DFT results

wurtzite GaN with Li on 4.17% of the cation sites and Ta on 4.17% of the cation sites, stress-free, one quasi-random Ga44Li2Ta2N48 cell; DFT-r2SCAN (remark: not checked against measurements); κ_⊥ (static, perpendicular to c, fixed strain): 10.07; low-frequency dielectric constant for E ∥ c, clamped cell: 11.46
wurtzite GaN with Zn on 25% of the cation sites and Ge on 25% of the cation sites, stress-free, one quasi-random Ga24Zn12Ge12N48 cell; DFT-HSE06 (remark: not checked against measurements); κ_⊥ (static, perpendicular to c, fixed strain): 10.01; low-frequency dielectric constant for E ∥ c, clamped cell: 10.83
wurtzite polymorph of Al0.67Sc0.33N with As substituting for 8.33 of every 100 anions, relaxed lattice parameters and positions (zero stress), one Al32Sc16N44As4 SQS, no configurational averaging; DFT-r2SCAN; κ_⊥ (static, perpendicular to c, fixed strain): 10.81; low-frequency dielectric constant for E ∥ c, clamped cell: 14.03
wurtzite Al0.67Sc0.33N with Hf on 8.33% of the cation sites and C on 8.33% of the anion sites, stress-free, one quasi-random Al28Sc16Hf4C4N44 cell; r2SCAN+rVV10; κ_⊥ (static, perpendicular to c, fixed strain): 10.27; low-frequency dielectric constant for E ∥ c, clamped cell: 16.46
w-ZnO with 12.5% Ga and 6.25% compensating vacancies on the cation sublattice, relaxed lattice parameters and positions (zero stress), one Zn39Ga6O48 SQS, no configurational averaging; r2SCAN+rVV10 (remark: not checked against measurements); κ_⊥ (static, perpendicular to c, fixed strain): 8.54; low-frequency dielectric constant for E ∥ c, clamped cell: 9.83
wurtzite GaN co-doped with Ca (8.33% of cation sites) and Nb (4.17% of cation sites), relaxed lattice parameters and positions (zero stress), one Ga42Ca4Nb2N48 SQS, no configurational averaging; DFT (LDA) (remark: not checked against measurements); κ_⊥ (static, perpendicular to c, fixed strain): 10.62; low-frequency dielectric constant for E ∥ c, clamped cell: 11.87
wurtzite Zn0.67Mg0.33O alloyed with Ca at 16.7% of the cation sites, relaxed lattice parameters and positions (zero stress), one Zn24Mg16Ca8O48 SQS, no configurational averaging; r2SCAN+rVV10 (remark: not checked against measurements); κ_⊥ (static, perpendicular to c, fixed strain): 7.20; low-frequency dielectric constant for E ∥ c, clamped cell: 8.85
wurtzite GaN co-doped with Be (4.17% of cation sites) and Hf (4.17% of cation sites), relaxed lattice parameters and positions (zero stress), one Ga44Be2Hf2N48 SQS, no configurational averaging; r2SCAN+rVV10 (remark: not checked against measurements); κ_⊥ (static, perpendicular to c, fixed strain): 9.80; low-frequency dielectric constant for E ∥ c, clamped cell: 10.95